Calculated properties

PBEsol predicts that Li2PtGa (space group F-43m) ((110) plane strained biaxially by -1.5%) has a calculated density of 8.674 g/cm3, a mean NN distance of 2.561 Å, a minimum first-shell distance around Pt of 2.569 Å, a distance from platinum to the furthest atom in its first coordination sphere of 2.607 Å and a (110) out-of-plane strain of 1.049 %.
PBE predicts that GaAl2Sb3 (space group P3m1) has a calculated density of 4.485 g/cm3, a mean NN distance of 2.695 Å, a lattice parameter a of 4.403 Å, a unit-cell parameter c of 10.78 Å and an average distance from the Sb site to its 4 nearest neighbors of 2.696 Å.
r2SCAN predicts that pyrochlore La2Ti2O7 (space group Fd-3m) (+1% uniaxial strain along [110]) has a calculated density of 5.660 g/cm3, a mean NN distance of 2.065 Å, a minimum first-shell distance around Ti of 1.988 Å, a distance from titanium to the furthest atom in its first coordination sphere of 2.010 Å and an average strain perpendicular to the loading direction of -0.278 %. In experiments on unstrained La2Ti2O7 (monoclinic layered perovskite, P21), the density is 5.78 g/cm³ (theoretical density from unit cell).
PBE predicts that Mn2HgSi (space group P4/mmm) has a calculated density of 9.864 g/cm3, a mean NN distance of 2.556 Å, a lattice parameter a of 2.796 Å, a unit-cell parameter c of 7.291 Å and an average distance from the Si site to its 10 nearest neighbors of 2.540 Å.
PBEsol predicts that Ag2CdGeSe4 (space group P1) has a calculated density of 5.782 g/cm3, a mean NN distance of 2.469 Å, a lattice parameter a of 7.206 Å, a length of lattice vector b of 7.220 Å and a unit-cell parameter c of 8.373 Å.
PBEsol gives PbIn (space group R-3m) a calculated density of 9.617 g/cm3, a mean NN distance of 3.377 Å, a lattice parameter a of 3.377 Å, a unit-cell parameter c of 16.89 Å and an average distance from the Pb site to its 6 nearest neighbors of 3.377 Å.
PBEsol predicts that TaFePb2Si2 (space group C2/m) has a calculated density of 10.66 g/cm3, a mean NN distance of 2.659 Å, a lattice parameter a of 8.888 Å, a length of lattice vector b of 3.540 Å, a unit-cell parameter c of 7.338 Å and an angle between the a and c axes of the conventional cell of 107.3 °.
PBE gives HgSbO2 (space group R-3m) (remark: doubtful) a calculated density of 6.507 g/cm3 and a unit-cell parameter c of 26.83 Å.